Computed values

Compound & Symmetry & Case & Method & Remark & Result \\
\hline
ZrTiV3Ir & R3m & - & PET-OMat-S (machine-learned potential) & - & incompressibility 171 GPa \\
rhombohedral FeZnZr2O6 & #146 & - & PET-OMat-S (machine-learned potential) & without LO-TO splitting & highest-frequency Γ mode without LO–TO splitting 627 1/cm \\
orthorhombic NaH6PO6 & #19 & - & hybrid DFT (HSE06) & - & calculated E_gap 7.24 eV \\
BiTlF6 & Fm-3m & +1.2% uniaxial strain along [001] & HLE17 & - & effective mass of electrons 0.51 m₀ \\
hexagonal Lu & #194 & -1.5% uniaxial deformation along [11-20] & SevenNet-l3i5 (machine-learned potential) & - & wavenumber of the lowest-lying optical phonon at the Brillouin zone centre (negative if imaginary) 54.11 1/cm \\
monoclinic Nd2MnGaO6 & #14 & - & PBE+U & - & ΔE_f -3.00 eV per atom \\
triclinic Pd2Au5AgHg & #2 & P-1 atomic arrangement with 0% mixed pairs & r2SCAN-L & doubtful: it includes the strain energy of another functional's geometry & ΔE_f -0.06 eV per atom \\
monoclinic In2Ti2O7 & #12 & (001) plane strained biaxially by -2% & hybrid DFT (HSE06) & - & volume 13.4 Å³ per atom \\